Computed values

[r²SCAN] Ta2RuSi2 in C2/m, Al substituting for Si, 1 out of 12: lattice parameter a = 8.596 Å, unit-cell parameter b = 8.621 Å, c-axis length = 4.054 Å, ⟨d⟩ from the doped site to its 9 NNs = 2.624 Å, change in cell volume per atom = 0.563 %
[GGA-PBEsol] FeCoNiB3 in Pm: lattice parameter a = 3.876 Å, unit-cell parameter b = 2.986 Å, c-axis length = 8.008 Å
[r²SCAN] Fe4Co2PtNi9 in Pmmm: lattice parameter a = 3.563 Å, unit-cell parameter b = 3.583 Å, c-axis length = 14.10 Å
[r²SCAN] TiWCo3Al3 in P-4m2, Cr substituting for W, 1 out of 4: lattice parameter a = 3.743 Å, c-axis length = 7.691 Å, ⟨d⟩ from the doped site to its 12 NNs = 2.640 Å, change in cell volume per atom = -0.825 %
[r²SCAN] MgAgSe2O6 in C2/m, Bi substituting for Se, 1 out of 6: lattice parameter a = 8.434 Å, unit-cell parameter b = 5.492 Å, c-axis length = 6.438 Å, ⟨d⟩ from the doped site to its 3 NNs = 2.081 Å, change in cell volume per atom = 1.373 %
[r²SCAN] CV2 in P-3m1, F substituting for C, 1 in 9: lattice parameter a = 2.887 Å, c-axis length = 4.506 Å, ⟨d⟩ from the doped site to its 6 NNs = 2.159 Å, change in cell volume per atom = 0.804 %
[GGA-PBEsol] Co6Cu in C2/m: lattice parameter a = 8.167 Å, unit-cell parameter b = 2.462 Å, c-axis length = 7.373 Å, density = 9.392 g/cc, average nearest-neighbor distance = 2.431 Å, angle between the a and c axes of the conventional cell = 95.70 °
[r²SCAN] Nb5Si3 in P63/mcm, W substituting for Si, 16.7% W: lattice parameter a = 7.597 Å, c-axis length = 5.266 Å, ⟨d⟩ from the doped site to its 11 NNs = 2.808 Å, change in cell volume per atom = 2.285 %